DFT results

Task: estimate the r2SCAN on r2SCAN+rVV10 geometries result for reacted EtCOOH (split into C3H5O2 (on Hf) and H (on O)) on bare, unpassivated (-111) surface of the monoclinic polymorph of HfO2 (θ = 0.76 nm⁻²) (remark: other products may be lower).
Answer: E_vac(with adsorbate) − E_vac(without adsorbate) -0.54 eV

Task: estimate the r2SCAN on r2SCAN+rVV10 geometries result for intact adsorbed Mo(NtBu)2(NMe2)2 on SiO2(101) (α-cristobalite, OSiMe3: 2.4 nm⁻², OH: 2.4 nm⁻²) (θ = 0.61 nm⁻²) (remark: one of several forms of this termination).
Answer: E_vac(with adsorbate) − E_vac(without adsorbate) 0.02 eV

Task: estimate the r2SCAN on r2SCAN+rVV10 geometries result for reacted acetic acid (split into C2H3O2 (on Zr) and H (on O)) on hydroxylated monoclinic ZrO2(001) surface (7.5 bridging OH/nm²) (θ = 0.93 nm⁻²) (remark: other products may be lower).
Answer: E_vac(with adsorbate) − E_vac(without adsorbate) -0.07 eV

Task: estimate the r2SCAN on r2SCAN+rVV10 geometries result for intact adsorbed SF4 on pristine (0001) facet of α-phase Al2O3 (θ = 0.73 nm⁻²) (remark: partly dissociated, with a bond stretched by over 18%; at best metastable, as a reacted form is lower).
Answer: E_vac(with adsorbate) − E_vac(without adsorbate) 0.04 eV